Simulation summary

Compound; Symmetry; Case; Method; Result
Zr3NbSi2C2; P3m1; -; PBEsol; D(E) averaged from about 0.2 eV below to about 0.2 eV above EF 0.475 states/eV per atom
In; I4/mmm; -; mBEEF; "D(E) averaged from about 0.2 eV below to about 0.2 eV above EF 0.393 states/eV per atom; mean Fermi speed 16.85 10⁵ m/s"
Zn3Al; Pm-3m; -; PBEsol; "D(E) averaged from about 0.2 eV below to about 0.2 eV above EF 0.296 states/eV per atom; mean Fermi speed 13.61 10⁵ m/s; ħω_p (directional average) 11.68 eV; product of resistivity and electron mean free path, averaged over directions 5.794 10⁻¹⁶ Ω m²"
RuCuGa2; P4/mmm; -; PBEsol; "D(E) averaged from about 0.2 eV below to about 0.2 eV above EF 0.480 states/eV per atom; C11 269.8 GPa; C12 99.48 GPa; C13 152.3 GPa; C33 237.8 GPa; C44 89.59 GPa"
Al5P3NSb; R3m; -; PBEsol; D(E) averaged from about 0.2 eV below to about 0.2 eV above EF 0.082 states/eV per atom
MgCuZn2; P4/mmm; -; HLE17; "D(E) averaged from about 0.2 eV below to about 0.2 eV above EF 0.243 states/eV per atom; mean Fermi speed 11.98 10⁵ m/s"
TaW2MoN4; Amm2; -; PBEsol; "D(E) averaged from about 0.2 eV below to about 0.2 eV above EF 0.436 states/eV per atom; Voigt–Reuss–Hill shear modulus 196.0 GPa; Young's modulus E in the Hill approximation 502.5 GPa; Poisson's ratio (Voigt–Reuss–Hill average) 0.282; longitudinal sound velocity vl (polycrystalline) 6.715 km s⁻¹; transverse wave speed cT in a polycrystalline solid 3.701 km s⁻¹"
BaY2Se3; P-3m1; on the lattice of BaLa2Se3; optB86b-vdW; D(E) averaged from about 0.2 eV below to about 0.2 eV above EF 0.501 states/eV per atom
LuPtGe3; I4mm; -; PBEsol; "D(E) averaged from about 0.2 eV below to about 0.2 eV above EF 0.310 states/eV per atom; ħω_p (directional average) 4.949 eV; Drude plasma frequency for light polarized in the basal plane 5.625 eV; bare c-axis plasma frequency ωp,c 3.193 eV; product of resistivity and electron mean free path, averaged over directions 15.93 10⁻¹⁶ Ω m²; in-plane ρλ product 12.89 10⁻¹⁶ Ω m²"
Rh5Cu; P4/mmm; at 16 GPa; PBEsol; D(E) averaged from about 0.2 eV below to about 0.2 eV above EF 1.182 states/eV per atom
NbP; R3m; on the lattice of ZrP; PBEsol; "D(E) averaged from about 0.2 eV below to about 0.2 eV above EF 0.944 states/eV per atom; mean Fermi speed 3.528 10⁵ m/s; ħω_p (directional average) 4.538 eV; Drude plasma frequency for light polarized in the basal plane 4.292 eV; bare c-axis plasma frequency ωp,c 4.993 eV; product of resistivity and electron mean free path, averaged over directions 9.151 10⁻¹⁶ Ω m²"
MgScCu; I4mm; -; HSE06; "D(E) averaged from about 0.2 eV below to about 0.2 eV above EF 0.556 states/eV per atom; mean Fermi speed 6.166 10⁵ m/s; Voigt–Reuss–Hill shear modulus 38.26 GPa; Young's modulus E in the Hill approximation 94.64 GPa; C11 104.8 GPa; C12 30.05 GPa"